HSE06-D3(BJ)//r2SCAN+rVV10 predicts that the reaction Al* + en(g) → Al(en)* (en = ethylenediamine) at a top Al atom (originally bonded to 3 O and 3 F) on fluorinated α-Al2O3(0001), with 15.3 F per nm² (1.37 nm² cell) (remark: not checked against measurements) has a reaction energy of the ligand's uptake of -0.52 eV. r2SCAN+rVV10 gives the reaction Hf(CF3COO)* + CF3COOH(g) → Hf(CF3COO)2* + H* (on O) at a top Hf atom (originally bonded to 5 O) on bare amorphous HfO2 (1.19 nm² cell) (remark: not checked against measurements; a state may be metastable; one patch of a glass that a learned potential made) a reaction energy of the ligand's uptake of -2.36 eV. RPBE//r2SCAN+rVV10 predicts that the reaction AlI2* + F* + HI(g) → AlI3* + HF(g) at the added Al atom (originally bonded to 5 F) on (01-12) face of α-AlF3 after addition of one AlF3 formula unit (cell area 1.92 nm²) (remark: not checked against measurements; a state may be metastable) has a reaction energy of the ligand's uptake of 0.64 eV. r2SCAN+rVV10 gives the reaction HfCl2* + F* + HCl(g) → HfCl3* + HF(g) at the added Hf atom (originally bonded to 6 F) on HfF4(100) with a single HfF4 unit added (cell area 1.52 nm²) (remark: not checked against measurements) a reaction energy of the ligand's uptake of 0.31 eV.